First-principles data

RS-DDH run on CClF3 (Cmc21) finished: computed direct band gap = 11.92 eV
DFT-PBEsol run on ordered Cu2CdGeSe0.5S0.5Te3 (Cm), (001) plane strained biaxially by +1.5% finished: unit cell dimension a = 11.75 angstrom, cell length b = 8.613 angstrom, lattice constant c = 8.368 angstrom, D_calc = 5.888 g/cm³, mean NN distance = 2.465 angstrom, shortest Se–neighbor distance in the first coordination shell = 2.409 angstrom
WC run on CeNi3B2 (P6/mmm) finished: N(E) within ~0.2 eV of EF = 1.370 states/eV per atom
rVV10 run on 1T-VSe2 (P-3m1), at 0.5 GPa finished: elastic stiffness c12 = 16.45 GPa, elastic stiffness c13 = 24.06 GPa, elastic stiffness c33 = 50.62 GPa, elastic stiffness c44 = 16.04 GPa, largest on-site spin moment = 0.823 μB, polycrystalline Poisson's ratio ν (Hill average) = 0.248
DFT-r2SCAN run on Cu1 F8 Mg2 (C2/m) finished: computed band gap = 0.15 eV
DFT-r2SCAN run on Al2 Ni1 Ru2 (I4mm), uniaxial [001] strain of +2.4%, laterally clamped finished: mean NN distance = 2.555 angstrom, shortest Ni–neighbor distance in the first coordination shell = 2.517 angstrom, maximum distance from Ni to its first-shell neighbors = 3.099 angstrom
DFT-r2SCAN run on Cr3Te4 (R-3) finished: D_calc = 6.857 g/cm³, mean NN distance = 2.544 angstrom, unit cell dimension a = 10.06 angstrom, lattice constant c = 11.04 angstrom, average distance from the Te site to the atoms in its nearest-neighbour shell = 2.674 angstrom
DFT-PBEsol run on Cu7 Hg3 (C2/m) finished: volume per atom = 14.1 Å3/atom